DFT results

Formula; System; Functional; Remark; X-ray absorption onset E_onset at the O K edge (0.25 Mb criterion) [eV]; O K-edge XAS centroid (528–548 eV) [eV]; X-ray absorption peak energy E_p (O K edge, 1st of 2 peaks) [eV]; O K-edge NEXAFS peak energy (2nd peak out of 2) [eV]
am-InGaZnO4; "O atom (of a hydroxyl; neighbours Ga at 1.86 Å (which has 4 O), Zn at 2.04 Å (4 O), Zn at 2.48 Å (5 O); H at 0.985 Å; 0.99 Å from the defect) at interstitial H (charge +1; as a hydroxyl; nearest metals Zn at 2.3 Å, Ga at 2.5 Å, Zn at 2.6 Å, Ga at 2.7 Å and Zn at 3.4 Å), broadened by 1 eV, energy scale aligned to the experimental peak of ZnO"; LAK with a full core hole on r²SCAN geometries; "such values missed their lab check; a learned potential made the glass"; 533.95; 539.68; 536.3; 538.9